compound	space group	system	method	remark	static relative permittivity
CdHfO3 (cadmium hafnate)	R-3	-	PBEsol	-	16.4
Cu2Au2SnPbO4	C2	-	r²SCAN	doubtful	17.8
Zn2CdMgS4	Cm	-	PBEsol	-	8.6
RbK2H2F	I4/mmm	+1.5% biaxial strain in the (001) plane, other dimensions held	PBEsol	-	8.4